Calculated properties

Crystal	Method	Specific resistance [fΩ m²]
Rh Σ3(111) grain boundary with P substituted at the loose site and Si at the tight site (2× supercell)	r2SCAN (CP2K, on a learned potential's structure, mesh ang: 28, transmission mesh ang: 130)	1.166
Ru grain boundary on (10-13) with interstitial hole 1 occupied by C	r2SCAN (our DFT code, on a learned potential's structure, cutoff ev: 550, lead ang: 28, mesh ang: 28, transmission mesh ang: 180)	0.381
a Σ11(332) grain boundary in Mo	LDA (SIESTA, unrelaxed, basis: double-ζ polarised, mesh ang: 28, transmission mesh ang: 130)	0.826
Σ13(320) boundary in copper decorated with carbon at interstitial void 2	LDA (SIESTA, on a learned potential's structure, single-ζ)	0.633
Σ11(332) grain boundary in Mo with C in hole 3 and O for its roomy atom and O for its tight atom	r2SCAN (our DFT code, on a learned potential's structure, transmission mesh ang: 130)	1.618
Σ = 3 (111) boundary in iridium with one P_Ir per 2× cell at the site of large free volume	r2SCAN (our DFT code, on a learned potential's structure)	0.648
a Σ11(332) grain boundary in Cu with O in hole 2	r2SCAN (CP2K, on a learned potential's structure, mesh ang: 28, transmission mesh ang: 130)	0.466
a (10-11) grain boundary in Ru with O in hole 1 and C for its roomy atom and S for its tight atom	LDA (SIESTA, on a learned potential's structure, single-ζ)	1.641
a Σ9(221) grain boundary in Cu with S in hole 1 and C in hole 3 and its roomy atom taken out and S for its tight atom	r2SCAN (our DFT code, on a learned potential's structure)	1.890
Ru (10-14) grain boundary (structure 2)	r2SCAN (CP2K, on a learned potential's structure, mesh ang: 28, transmission mesh ang: 130)	0.512
molybdenum Σ5(310) boundary with an interstitial carbon impurity at site #1	r2SCAN (our DFT code, on a learned potential's structure)	1.683
Σ13(134) boundary in rhodium decorated with silicon at interstitial void 1	r2SCAN (our DFT code, on a learned potential's structure, lead ang: 30, mesh ang: 28, transmission mesh ang: 130)	0.503
a (10-12) grain boundary in Ru with O in hole 1 and O for its roomy atom	LDA (CP2K, on a learned potential's structure)	0.711
Σ19(331) grain boundary in Cu with S at interstitial site 1	LDA (CP2K, on a learned potential's structure)	0.837
a Σ5(210) grain boundary in Ir with C in hole 1	LDA (CP2K, on a learned potential's structure)	0.704
a Σ19(331) grain boundary in Ir with O for its roomy atom	LDA (CP2K, on a learned potential's structure)	0.852